Simulation summary

When Ta2MnRu3 (P4/mmm) is calculated with AM05+SOC, the density of states within about 0.2 eV of the Fermi energy is 0.522 states/eV per atom, the largest local magnetic moment (spin contribution) is 3.551 μ_B and the magnitude of the largest atomic orbital magnetic moment is 0.027 μ_B.
We ran HSE03 on NiAl3 (No. 194) and found that its density of states within about 0.2 eV of the Fermi energy is 0.361 states/eV per atom.
We ran r2SCAN meta-GGA on GdNi5 (No. 191) and found that its density of states within about 0.2 eV of the Fermi energy is 0.742 states/eV per atom, its spin polarisation of the electronic states near the Fermi level is -46.77 % and its largest local magnetic moment (spin contribution) is 6.744 μ_B.
When VPd3 (Pm-3m) (+1% biaxial strain in the (001) plane) is calculated with r²SCAN-L, the density of states within about 0.2 eV of the Fermi energy is 0.976 states/eV per atom, the spin polarisation of the electronic states near the Fermi level is 71.67 %, the largest local magnetic moment (spin contribution) is 1.559 μ_B, the strain energy per atom is 0.918 meV atom⁻¹ and the avg. in-plane stress (+ = tension) is 2.086 GPa.
We ran SOGGA on Zr4Li (No. 12) and found that its density of states within about 0.2 eV of the Fermi energy is 1.046 states/eV per atom.
When Sn2Ge3C (No. 8) is calculated with r2SCAN meta-GGA, the density of states within about 0.2 eV of the Fermi energy is 0.046 states/eV per atom.
We ran optB86b-vdW on Co4Pd3Ni3 (No. 156) and found that its density of states within about 0.2 eV of the Fermi energy is 1.173 states/eV per atom, its spin polarisation of the electronic states near the Fermi level is -68.62 % and its largest local magnetic moment (spin contribution) is 1.816 μ_B.
We ran optB88-vdW on Mo3PtB4 (Pmmm) (+1.5% uniaxial strain along [100], other dimensions held) and found that its density of states within about 0.2 eV of the Fermi energy is 0.498 states/eV per atom.
We ran HSE06+D3(BJ) on TaPCl (No. 8) and found that its density of states within about 0.2 eV of the Fermi energy is 0.163 states/eV per atom.
When Cu3SbS4 (No. 215) (under biaxial strain of -1% in the (110) plane) is calculated with WC, the density of states within about 0.2 eV of the Fermi energy is 0.189 states/eV per atom.
When Zr4HfSiN2 (No. 187) (under biaxial strain of -1.2% in the (0001) plane) is calculated with HSE06 hybrid DFT, the density of states within about 0.2 eV of the Fermi energy is 0.478 states/eV per atom.
When Ni2InCuSn4 (P-3m1) (on the lattice of Ni2PdCuSn4) is calculated with AM05, the density of states within about 0.2 eV of the Fermi energy is 0.390 states/eV per atom.
We ran OFR2 on VMnAl2 (P4/mmm) (-1.5% biaxial strain in the (001) plane) and found that its density of states within about 0.2 eV of the Fermi energy is 0.662 states/eV per atom, its mean Fermi velocity ⟨vF⟩ is 3.396 10⁵ m/s, its spin polarisation of the electronic states near the Fermi level is -3.15 % and its largest local magnetic moment (spin contribution) is 2.562 μ_B.
We ran DFT (PBEsol) on Mn2Co3Ni5 (No. 123) (using the Mn2Pt3Ni5 cell parameters) and found that its density of states within about 0.2 eV of the Fermi energy is 1.241 states/eV per atom, its spin polarisation of the electronic states near the Fermi level is -71.57 % and its largest local magnetic moment (spin contribution) is 3.534 μ_B.
We ran DFT (PBEsol) on B2 NiMn (No. 221) (uniaxial strain ε = +2% along [001]) and found that its density of states within about 0.2 eV of the Fermi energy is 0.758 states/eV per atom, its mean Fermi velocity ⟨vF⟩ is 3.336 10⁵ m/s, its spin polarisation of the electronic states near the Fermi level is -63.14 %, its largest local magnetic moment (spin contribution) is 3.425 μ_B, its strain energy per atom is 0.103 meV atom⁻¹ and its uniaxial stress (+ tensile, − compressive) is 0.664 GPa.
We ran HSE06 hybrid DFT on SrAgPb (No. 189) and found that its density of states within about 0.2 eV of the Fermi energy is 0.375 states/eV per atom.